* a-Hf0.54Si0.24Ti0.11Zr0.11O2: r2SCAN (remark: a learned potential made the glass) static dielectric constant 15.8
* a-Hf0.71La0.17Al0.12O1.855: r2SCAN with HSE06's shift (remark: a learned potential made the glass) computed Tauc gap 5.56 eV, refractive index at 633 nm 2.043
* Co23Fe55Ni11P11 metallic glass: r2SCAN (remark: a learned potential made the glass) density 7.743 g/cm³, mean coordination 12.5, mean bond length 2.549 Å, formation energy -0.0449 eV/atom
* a-Sn0.62In0.25Ga0.08Zn0.05O1.785: r2SCAN with HSE06's shift (remark: a learned potential made the glass) refractive index at 633 nm 2.090
* a-SiMgOxNy (Si:Mg = 87:13, O:N = 42:58): r2SCAN (remark: a learned potential made the glass) static dielectric constant 7.25
* a-Hf0.35Zr0.29Al0.2Nb0.16O1.98: r2SCAN+rVV10 (remark: a learned potential made the glass) density 6.477 g/cm³, Young's modulus 130 GPa, mean coordination of the cations 6.09, mean bond length 2.058 Å, formation energy -3.45 eV/atom
* amorphous Hf78Ti17Al5 oxide: r2SCAN+rVV10 (remark: a learned potential made the glass) density 8.552 g/cm³, Young's modulus 154 GPa, mean coordination of the cations 6.31, mean bond length 2.076 Å, formation energy -3.65 eV/atom
* amorphous Ge9Ag7Te84: r2SCAN+rVV10 (remark: a learned potential made the glass) density 5.926 g/cm³, Young's modulus 22.7 GPa, mean coordination 2.82, mean bond length 2.821 Å, formation energy 0.0909 eV/atom
* a-Ge29S19Sb30Te22: r2SCAN (remark: a learned potential made the glass) static dielectric constant 28.0
* B26Co20Fe42Hf12 metallic glass: r2SCAN (remark: a learned potential made the glass) density 8.960 g/cm³, mean coordination 11.8, mean bond length 2.491 Å, formation energy -0.106 eV/atom
* a-Sn0.71Zn0.15In0.14O1.78: r2SCAN (remark: a learned potential made the glass) static dielectric constant 14.0
* amorphous Si71Al18B11 oxide: r2SCAN+rVV10 (remark: a learned potential made the glass) density 2.362 g/cm³, Young's modulus 75.5 GPa, mean coordination of the cations 3.93, mean bond length 1.622 Å, formation energy -2.94 eV/atom
* a-Ge33S67: a learned potential density 2.486 g/cm³, number density 32.94 atoms/nm³, mean coordination 2.665
* a-Sn0.63Ga0.27W0.1O1.965: r2SCAN (remark: a learned potential made the glass) static dielectric constant 13.0
* a-Si0.37Y0.34Hf0.29O1.83: r2SCAN (remark: a learned potential made the glass) static dielectric constant 13.0
* amorphous Ti60Ga40 oxide: r2SCAN with HSE06's shift (remark: a learned potential made the glass) computed Tauc gap 4.23 eV, refractive index at 633 nm 2.202